## α-cristobalite SiO2(101) with 4.9 single silanols per nm², reaction Fe(CO)5 → Fe(CO)4* + CO (neutral ligand's displacement), 1.63 nm² cell
transition-state theory on ωB97M-V//r²SCAN+rVV10 results
remark: not checked against measurements
log10 of the number of barrier crossings per second per free site from the gas at 1 Torr, 100 °C: -13.6
log10 of the number of barrier crossings per second per free site from the gas at 1 Torr, 200 °C: -10.4
log10 of the number of barrier crossings per second per free site from the gas at 1 Torr, 300 °C: -8.3
log10 of the number of barrier crossings per second per free site from the gas at 1 Torr, 400 °C: -6.8
lg(k/s⁻¹), adsorbed state → TS, at 100 °C: -8.2
lg(k/s⁻¹), adsorbed state → TS, at 200 °C: -3.7